First-principles data

compound  symmetry  method  remark  bulk modulus [GPa]
Au3Ag8  C2/m  PBEsol  -  134
AlBiO₄  #65  MACE-MPA-0 (machine-learned potential)  -  179
LuY₂Fe₆Co₃  #166  SevenNet-0 (machine-learned potential)  -  96
Ir₆Zn₃AlGa₂  #65  SevenNet-0 (machine-learned potential)  -  228
SrLa₄Pt₄  #87  SevenNet-l3i5 (machine-learned potential)  -  47
Ru₃IrS₈  #148  MACE-MPA-0 (machine-learned potential)  -  231
W4MoC5  P-6m2  PET-OMAD-S (machine-learned potential)  -  359
TiNbO₄  #51  PBEsol  doubtful  121
Mg₄Pt₂Ga₃  #12  MACE-MPA-0 (machine-learned potential)  -  71
RaPo₃  #127  PBEsol  -  32
MgZn₂HgSe₂Te₂  #6  r2SCAN  -  49
Ni₇PtSn₈  #164  PET-OMat-S (machine-learned potential)  -  113